First-principles data

trigonal Si9C7 [P3m1, no. 156] by DFT-HSE06 (remark: doubtful: it includes the strain energy of another functional's geometry) => E_f 0.5 eV/atom
hexagonal Pu2Co [P-62m, no. 189] by rVV10 (remark: doubtful: it includes the strain energy of another functional's geometry) => E_f 0.0 eV/atom
tetragonal Cs5AuO2S [P4/mmm, no. 123] by DFT-HSE06 => E_f -1.0 eV/atom
tetragonal NaAlTe2 [I-42d, no. 122] by DFT-r2SCAN => E_f -0.8 eV/atom
rhombohedral Sc2Y2GaP5 [R-3m, no. 166] by DFT-r2SCAN (remark: doubtful) => E_f -1.3 eV/atom
rhombohedral NpNi2 [R-3m, no. 166] by DFT-r2SCAN => E_f -0.3 eV/atom
rhombohedral CdHg3ZnTe5 [R3m, no. 160] by DFT-HSE06 (remark: doubtful: it includes the strain energy of another functional's geometry) => E_f -0.4 eV/atom
orthorhombic SnGaF5 [Immm, no. 71] by optB88-vdW (remark: doubtful: it includes the strain energy of another functional's geometry) => E_f -2.7 eV/atom
rhombohedral Rb3SbF6 [R3, no. 146] by DFT-PBEsol => E_f -2.6 eV/atom
monoclinic Hg5Al2 [C2/c, no. 15] by AM05 (remark: doubtful: it includes the strain energy of another functional's geometry) => E_f 0.0 eV/atom
cubic TiMnPtTl [F-43m, no. 216] by DFT-r2SCAN (remark: doubtful) => E_f -0.2 eV/atom
CaSeF6 [C2/m] by MS2 (remark: doubtful: it includes the strain energy of another functional's geometry) => E_f -2.4 eV/atom
tetragonal CuRuAl2 [P4/mmm, no. 123] by DFT-PBEsol => E_f -0.4 eV/atom
cubic Ti2Cu6B [Fm-3m, no. 225] by DFT-PBEsol => E_f 0.1 eV/atom
B5N2Sb3 [Cm] by DFT-PBEsol => E_f 0.5 eV/atom
rhombohedral Ga3AlNSb3 [R3m, no. 160] by LAK => E_f 0.0 eV/atom
monoclinic Ag2MgSnSTe3 [Cc, no. 9] by DFT (LDA) (remark: doubtful: it includes the strain energy of another functional's geometry) => E_f -0.3 eV/atom
trigonal Sr3ZrTi2O9 [P-3m1, no. 164] by SevenNet-l3i5 (machine-learned potential) => E_f -3.2 eV/atom
hexagonal LiYbSn [P-6m2, no. 187] by DFT-r2SCAN => E_f -0.7 eV/atom
ZnIrF6 [R-3] by r2SCAN+D3(BJ) => E_f -2.0 eV/atom
orthorhombic Hf2TiCrN4 [Imma, no. 74], Imma configuration, 46% heteroatomic pairs by DFT-PBEsol => E_f -1.6 eV/atom
tetragonal MgPbHg2Te4 [I-42m, no. 121] by DFT-r2SCAN => E_f -0.4 eV/atom
orthorhombic ScInO3 [Pmn2_1, no. 31] by DFT-PBEsol => E_f -2.4 eV/atom
orthorhombic Pb4S3Te [Cmmm, no. 65] by PET-MAD-S 1.6 (machine-learned potential) => E_f -0.6 eV/atom
monoclinic RbVCl6 [C2/m, no. 12] by PET-OMat-S (machine-learned potential) (remark: doubtful: it relaxed to a cell whose proportions differ from the given one's by over 8%) => E_f -1.4 eV/atom
tetragonal BaFeMnP2 [I-4m2, no. 119] by optB88-vdW (remark: doubtful: it includes the strain energy of another functional's geometry) => E_f -0.8 eV/atom
rhombohedral ZnIn4P4O [R3m, no. 160] by DFT-PBEsol => E_f -0.3 eV/atom
VWAl [P3m1] by rev-vdW-DF2 => E_f -0.1 eV/atom
rhombohedral Au2CuSn4 [R-3m, no. 166] by WC (remark: doubtful: it includes the strain energy of another functional's geometry) => E_f -0.1 eV/atom
cubic KAl6 [Pm-3m, no. 221] by DFT-r2SCAN => E_f 0.3 eV/atom
tetragonal In2B3N3P2 [I-4m2, no. 119] by rSCAN => E_f 0.0 eV/atom
tetragonal MgScSn6 [P4/mmm, no. 123] by DFT-PBEsol => E_f -0.2 eV/atom